Simulation summary

crystal & space group & system & method & substitution energy [eV] \\
\hline
Mo$_{2}$Ga$_{2}$C (molybdenum gallium carbide) & P6$_{3}$/mmc & point defect Al$_\text{Ga}$, 1 in 16 & PET-OMAD-S (machine-learned potential) & 0.04 \\
In3GaAl4P8 & P3m1 & Zn substituting for Ga, 1 in 4 & MACE-MPA-0 (machine-learned potential) & 0.29 \\